Calculated properties

| Crystal | Case | Method | Remark | Site spin magnetisation (Voronoi-cell integration) [electrons] |
|---|---|---|---|---|
| monoclinic hafnia | calcium-copper pair (Ca(Hf)–Cuᵢ), charge 0, spin 1/2, about C1 symmetry, nucleus: Hf with 7 O at 2.05 to 2.22 Å and 1 Cu at 2.58 Å, 2.58 Å from the atom with the most spin | r2SCAN on HSE06 geometries | - | -0.006 |
| zinc-blende silicon carbide | iron-on-silicon substitution, 3C polytype, charge 0, spin 2, about C3v symmetry, nucleus: Si with 4 C at 1.88 to 1.90 Å, 3.09 Å from the atom with the most spin, mean of 3 alike | DD-PBE0 on HSE06 geometries | may be spin-contaminated | 0.015 |